Simulation summary

DFT-HSE06 gives Pt on Al's site in α-Al2O3 (R-3c) (charge -2, spin 1/2, about C1 symmetry, nucleus: O with 3 Al at 1.76 to 1.89 Å and 1 Pt at 2.02 Å, 2.02 Å from the atom with the most spin) (remark: this charge is never the stable one) an isotropic ¹⁷O hyperfine coupling a of -6.65 MHz, an axial ¹⁷O hyperfine coupling b (A∥ = a + 2b) of -6.16 MHz, a quadrupole coupling eQVzz/h of ¹⁷O of 1.77 MHz, a field-gradient asymmetry η of 0.18, a net spin on the atom (in its Voronoi cell) of 0.037 electrons and a net s spin on the atom (in its PAW sphere) of 0.001 electrons. PBEsol on HSE06 geometries predicts that a titanium–lutetium defect pair (Ti_Hf–Lu_Hf) in monoclinic hafnium oxide (P2₁/c) (charge +2, spin 3/2, about C1 symmetry, nucleus: O with 2 Hf at 2.17 to 2.19 Å, 1 Ti at 2.21 Å and 2 O at 2.47 to 2.48 Å, 2.47 Å from the atom with the most spin) has an isotropic ¹⁷O hyperfine coupling a of -7.11 MHz, an axial ¹⁷O hyperfine coupling b (A∥ = a + 2b) of -25.4 MHz, a quadrupole coupling eQVzz/h of ¹⁷O of -7.92 MHz and a net spin on the atom (in its Voronoi cell) of 0.528 electrons.